| Crystal | System | Theory | Remark | Segregation energy from a substitutional site in bulk Mo (negative if bound) [eV] |
|---|---|---|---|---|
| Sb in bcc Mo at the Σ = 3 symmetric tilt boundary, GB plane (112), rotation axis [1$\bar{1}$0] | solute swapped for a Mo atom 1.4 Å from the plane of the boundary, one per 0.73 nm² of boundary area | r2SCAN meta-GGA | this method missed its lab check | -0.31 |